First-principles data

Q: What does r2SCAN+rVV10 give for polar orthorhombic (Pca21) Hf0.5Zr0.5O2 with Zn on 3.12% of the cation sites and compensating vacancies on 1.56% of the O sites (in-plane lattice fixed to the polar phase's (001) plane at +2% biaxial strain, most stable orientation of this phase, one Zr16Hf15ZnO63 special quasirandom structure) (remark: not checked against measurements)?
A: The film energy relative to the polar orthorhombic phase (Pca2_1) film is -14.7 meV per formula unit.

Q: What does r2SCAN+rVV10 give for a surface Si atom (bonded to 3 Si, and to N of the adsorbate; 1.4 Å below the adsorbate-free surface's top heavy atom) beside reacted ZrCp(NMe2)3 (split into C9H17FN2Zr (with F from the slab, on F) and C2H6N (on Si)) on Si(100)-(2×1):F with F–Si–Si–F dimers (adsorption density 0.85 nm⁻²) (remark: other products may be lower)?
A: The minimum Si–Si bond length is 2.38 Å, the Si-Si bond length (max) is 2.42 Å and the d(Si–N_ads) is 1.72 Å.